Simulation summary

## Zr3Hf2S3 (P-6m2, #187)
isotropic Eliashberg theory in PBEsol results
superconducting critical temperature Tc from the isotropic Eliashberg equations: 0.3 K

## TiCu4S4 (I-42m, #121)
r2SCANh results
enthalpy of formation: -0.78 eV atom⁻¹

## cubic CsGeCl3
time-dependent r2SCAN results
main EELS peak energy (TDDFT): 21.3 eV

## Be4VC3 (R-3m, #166)
r2SCAN results
mass density: 3.52 g/cm3
formation energy ΔEcp relative to the most competing phases: 37 meV atom⁻¹
cohesive energy Ec: 5.67 eV atom⁻¹
density of states at the Fermi level: 0.15 per eV per atom

## TlF (P4/nmm, #129)
r2SCAN+rVV10 results
remark: without LO-TO splitting
highest optical phonon frequency at Γ: 229 cm^-1

## SnAs2S (Pmn21, #31)
r2SCAN results
optical dielectric constant calculated with r2SCAN: 14.41

## Ga2InLu (P4/mmm, #123)
PBE results
enthalpy of formation: -0.39 eV atom⁻¹

## pyrite-type MgSe2 (Pa-3, #205)
perturbation theory for the dielectric response (r2SCAN) results
clamped-ion dielectric constant ε∞ for polaron modeling: 6.50

## K2Sc2Se3S (Pm)
r2SCAN+rVV10 results
total magnetic moment per atom: 0.00 μB per atom

## Al2GaInSb4 (R3m, #160)
r2SCAN+rVV10 results
total magnetic moment per atom: 0.00 μB per atom

## CdBF4 (C2/m, #12)
r2SCAN results
enthalpy of formation: -2.69 eV atom⁻¹

## Zr2BBr2 (R-3m, #166)
r2SCAN+rVV10 results
mass density: 5.57 g/cm3
formation energy ΔEcp relative to the most competing phases: -84 meV atom⁻¹
cohesive energy Ec: 5.60 eV atom⁻¹
density of states at the Fermi level: 0.24 per eV per atom

## orthorhombic NaOH
the Bethe-Salpeter equation (on r2SCAN's bands) results
Eb^BSE (lowest singlet exciton): 1.368 eV
splitting between the lowest singlet and the lowest bright exciton: 0.000 meV
total oscillator strength of the lowest bright exciton: 1.69 per nm³
oscillator strength of the first bright exciton along its strongest polarization direction: 5.1 per nm³
singlet–triplet energy gap ΔEST: 244.6 meV

## Li4Zn2C3N4 (I-4m2, #119), element: C
r2SCAN, with a core hole results
mean C 1s BE (with core hole): 285.33 eV
ΔEB of C 1s (max − min over sites): 4.68 eV

## CsTaB2O6 (Pmn21)
PBEsol, harmonic results
lowest non-acoustic phonon frequency at Γ using the PBEsol functional (negative values denote imaginary modes): 13 cm^-1
PBEsol maximum zone-center phonon frequency without the nonanalytic term: 1508 cm^-1
lowest phonon frequency at cell-doubling q-points (PBEsol, negative if imaginary): 14 cm^-1
PBEsol frequency of the most unstable phonon mode (negative, or 0 if no mode is unstable): 0 cm^-1
maximum phonon frequency (PBEsol): 1509 cm^-1
centroid of the PBEsol phonon density of states: 492 cm^-1

## TiB2O5 (Pnna, #52)
r2SCAN+rVV10 results
cell volume per atom: 14.9 A^3/atom

## AuRhTh2 (Fm-3m, #225)
r2SCAN results
mass density: 13.15 g/cm3
formation energy ΔEcp relative to the most competing phases: 233 meV atom⁻¹
cohesive energy Ec: 5.79 eV atom⁻¹
density of states at the Fermi level: 0.95 per eV per atom

## ThCuTlTe3 (Cmcm, #63)
r2SCAN+rVV10 results
mass density: 7.69 g/cm3
formation energy ΔEcp relative to the most competing phases: -10 meV atom⁻¹
cohesive energy Ec: 4.26 eV atom⁻¹

## LuRb2Si4O10F (P21/m, #11)
r2SCAN results
total magnetic moment per atom: 0.00 μB per atom

## primitive tetragonal Rh4YB4
r2SCAN results
modulus of rigidity: 100.5 GPa
tensile modulus: 265 GPa

## Bi2MgSr (I4/mmm, #139)
r2SCAN results
mass density: 6.84 g/cm3
formation energy ΔEcp relative to the most competing phases: 18 meV atom⁻¹
cohesive energy Ec: 2.74 eV atom⁻¹
density of states at the Fermi level: 0.21 per eV per atom

## LaSnH (Cmcm)
PBEsol results
resistivity of a square wire of width 8 nm at room temperature: 50.7 uOhm cm

## Ba3SbCl3 (Pm-3m, #221)
r2SCAN+rVV10 results
mass density: 3.68 g/cm3
formation energy ΔEcp relative to the most competing phases: 152 meV atom⁻¹
cohesive energy Ec: 4.21 eV atom⁻¹

## Ga2InLuO6 (P-1, #2)
r2SCAN results
electron band mass: 0.31 m0